- tetragonal CsLiI₂ (space group P4/nmm): r2SCAN+rVV10 (remark: doubtful: it includes the strain energy of another functional's geometry) formation energy -1.8 eV per atom
- Y8PSe4S3 (space group R-3m), neutral Y vacancy (next to 3 S and 3 Se), 32-atom cell: DFT (PBEsol) density of states within about 0.4 eV of the Fermi level 0.352 states/eV per atom
- Cr₂GaC MAX phase (space group P6₃/mmc), Be atom occupying a Ga lattice site, on 1 of 8 sublattice sites: DFT (PBEsol) density of states within about 0.4 eV of the Fermi level 0.844 states/eV per atom
- monoclinic As₂SSe₂ (space group C2/m), Sb atom occupying a Se lattice site (3-fold site), on 1 of 12 sublattice sites: rVV10 substitution energy 1.1 eV